DFT results

Crystal, Space group, Case, Method, Result
WAl, "P4/nmm, no. 129", constrained to the WSi lattice, sX-LDA, theoretical electronic band gap 0.00 eV
AlB2-type zirconium diboride, -, -, DFT-r2SCAN, density of states within about 0.2 eV of the Fermi energy 0.104 states/eV per atom; directionally averaged bare plasma frequency 4.546 eV; Drude plasma frequency for light polarized in the basal plane 4.598 eV; ω_p ∥ c 4.441 eV; direction-averaged resistivity scaling figure of merit (ρ_0λ) 22.79 10⁻¹⁶ Ω m²; product of resistivity and electron mean free path in the ab plane 22.24 10⁻¹⁶ Ω m²
Mn2FeIn, "F-43m, no. 216", constrained to the Mn2FeAl lattice, MS-B86bl, density of states within about 0.2 eV of the Fermi energy 0.744 states/eV per atom; mean Fermi speed 2.143 10⁵ m/s; spin polarization near E_F 24.99 %; largest local magnetic moment (spin contribution) 3.299 Bohr magnetons
Li2SnSSe2, "Imm2, no. 44", -, TPSS, theoretical minimum direct energy gap 1.106 eV